Calculated properties

py-sc-fermi, on r2SCAN's energies with HSE06's band edges predicts that post-perovskite MgSiO3 has an EC − EF at 300 K of 1.78 eV and a log10 of the dissolved donor concentration in cm⁻³ of 20.3.